Calculated properties

At the r²SCAN level, CoSi2 (fluorite, C1), Σ11 (113)[1-10] symmetric tilt GB, Sb on Si site (substituting for Si 2.3 Å from the boundary plane, one solute atom per 0.94 nm²) (remark: not checked against measurements) shows a segregation energy from a substitutional site in bulk CoSi2 (negative if bound) of -0.14 eV.